First-principles data

| formula | space group | case | method | remark | hole mass (harmonic mean over directions) [m_e] |
|---|---|---|---|---|---|
| HfBaSi3O9 | P-6c2 | +1.6% (0001) biaxial strain, out-of-plane dimension fixed | BLYP | doubtful | 2.843 |